Simulation summary

glassy InGaZnO4, O atom (bonded to 2 In, 1 Ga and 1 Zn; 3.96 Å from the defect) at interstitial H (charge +1; as a hydroxyl; nearest metals Ga at 2.4 Å, In at 2.5 Å, In at 2.7 Å, In at 2.9 Å and In at 3.0 Å) / HSE06 on r2SCAN geometries (remark: such values missed their lab check; a learned potential made the glass) / ¹⁷O NMR quadrupolar coupling parameter C_Q: 1.93 MHz